HSE06 predicts that a disordered solid solution of Hf0.633Zr0.367S3 (P2_1/m) has a computed E_g of 2.0 eV.
HSE06 gives a disordered solid solution of Si0.875Cr0.125Se2 (P2_1/c) a computed E_g of 1.4 eV.
HSE06 predicts that a disordered solid solution of Zn0.25Mg0.75GeO3 (R-3) has a computed E_g of 5.4 eV.
r2SCAN predicts that La3B2N4 (Immm) has a computed E_g of 0.0 eV.